First-principles data

Task: estimate the hybrid DFT (HSE06) result for Co substituting for Ni in Hf3NiSi3 (space group C2/m) (1 in 6).
Answer: electronic density of states near the Fermi level (within about 0.4 eV) 0.326 states/eV per atom

Q: What does HSE03 give for RbCuF3 (space group I4/mcm)?
A: The electronic density of states near the Fermi level (within about 0.4 eV) is 0.176 states/eV per atom, the modulus of rigidity (Hill average) is 22.79 GPa, the aggregate Young's modulus Y (VRH) is 56.24 GPa, the single-crystal elastic constant C11 is 51.68 GPa, the single-crystal elastic constant C12 is 10.84 GPa and the single-crystal elastic constant C13 is 24.37 GPa.

Task: estimate the DFT (PBEsol) result for Pt₂AgGa₂ (space group P4/mbm).
Answer: electronic density of states near the Fermi level (within about 0.4 eV) 0.233 states/eV per atom

Q: What does DFT (PBEsol) give for neutral Rhᵢ in Y₃IrRhPtZn₃ (space group P3) (27 atoms/cell)?
A: The electronic density of states near the Fermi level (within about 0.4 eV) is 0.509 states/eV per atom.

Task: estimate the DFT (r2SCAN) result for C15 TaCo2 (space group Fd-3m).
Answer: electronic density of states near the Fermi level (within about 0.4 eV) 1.010 states/eV per atom, spin polarization near the Fermi level 4.97 % and highest spin moment of any atom 1.458 μB

Q: What does rVV10 give for a neutral Hf vacancy in HfSbSe4 (space group C2/m) (36-atom cell)?
A: The electronic density of states near the Fermi level (within about 0.4 eV) is 0.647 states/eV per atom.

Q: What does r2SCAN+D3(BJ) give for Ti₂Sn₃SSe₉ (space group P1)?
A: The electronic density of states near the Fermi level (within about 0.4 eV) is 0.314 states/eV per atom.

Q: What does r2SCAN+SOC give for neutral V_Zr (11-fold site) in Zr₃Pd₄Sb₄ (space group P1) (33 atoms/cell)?
A: The electronic density of states near the Fermi level (within about 0.4 eV) is 0.445 states/eV per atom.

Q: What does DFT (PBEsol) give for Ta₅Mo₄ (space group P3̄m1)?
A: The electronic density of states near the Fermi level (within about 0.4 eV) is 0.783 states/eV per atom.

Task: estimate the DFT (r2SCAN) result for Si_Ga in Ca₂Mg₃Ga (space group R3̄m) (x_Si = 25%).
Answer: electronic density of states near the Fermi level (within about 0.4 eV) 0.566 states/eV per atom

Q: What does hybrid DFT (HSE06) give for Co3In (space group Pm-3m)?
A: The electronic density of states near the Fermi level (within about 0.4 eV) is 0.338 states/eV per atom, the spin polarization near the Fermi level is -26.70 % and the highest spin moment of any atom is 1.711 μB.

Task: estimate the r2SCAN+D3(BJ)-ATM result for N_S in Sc₂S (space group P6₃mc) (1 in every 8 substituted) (remark: doubtful: the average over energy may be far from the value at the Fermi level itself, and can even change the other way).
Answer: electronic density of states near the Fermi level (within about 0.4 eV) 0.831 states/eV per atom